Within DFT-LDA, Ga3Al2BN6 (Cm) (at 4 GPa) is found to have a m_h* (harmonic average over directions) of 0.788 m_0.

Within DFT (PBE), LiNbO3 (Pm-3m) (remark: doubtful) is found to have a m_h* (harmonic average over directions) of 1.669 m_0.

Within DFT (PBE), Nb2O5 (Pbam) (+0.75% biaxial strain in the (010) plane) (remark: doubtful) is found to have a m_h* (harmonic average over directions) of 5.385 m_0.

Pb4SSeTe2 (P2/m) was studied in DFT (PBE) (remark: doubtful), where its m_h* (harmonic average over directions) equals 0.132 m_0.

HfZr2SiO8 (Pm) was studied in DFT (PBEsol), where its m_h* (harmonic average over directions) equals 2.064 m_0.

La2Zr2O7 pyrochlore (uniaxially strained by +4.5% along [001], zero transverse strain) was studied in DFT (r2SCAN) (remark: doubtful), where its m_h* (harmonic average over directions) equals 0.832 m_0.

Mg2CdZn3Se6 (P3m1) was studied in mBJ, where its m_h* (harmonic average over directions) equals 0.628 m_0.

Mg2Cd3SeTe4 (Cm) (lattice parameters set to Mg2Zn3SeTe4 values) was studied in DFT (PBE), where its m_h* (harmonic average over directions) equals 0.288 m_0.

SnSi2O6 (C2) (lattice parameters set to TiSi2O6 values) was studied in r²SCAN+rVV10, where its m_h* (harmonic average over directions) equals 2.802 m_0.

Within DFT (r2SCAN), CaCO3 (Pnma) (+0.8% biaxial strain in the (001) plane) (remark: doubtful) is found to have a m_h* (harmonic average over directions) of 2.790 m_0.

Within DFT (PBE), Hf3GeO8 (P-43m) (-1% biaxial strain parallel to (111)) (remark: doubtful) is found to have a m_h* (harmonic average over directions) of 2.671 m_0.

Zn2GaAl3O8 (Cm) was studied in DFT (PBEsol) (remark: doubtful), where its m_h* (harmonic average over directions) equals 1.492 m_0.